DFT results

Within DFT (r2SCAN), N on O's site next to Ti on Mg's site in MgO (space group Fm-3m) (charge +1) (remark: such values missed their lab check, which had only other elements) is found to have an initial-state Mg 2p core-level shift (CLS) in binding energy vs. pristine bulk, mean over 4 atoms 2.4 Å from the defect centre of 0.34 eV, an initial-state ΔBE(Mg 2p) vs. defect-free crystal (single atom at r = 3.1 Å from defect center) of 0.34 eV and an initial-state Mg 2p core-level shift (CLS) in binding energy vs. pristine bulk, mean over 3 atoms 3.2 Å from the defect centre of 0.49 eV.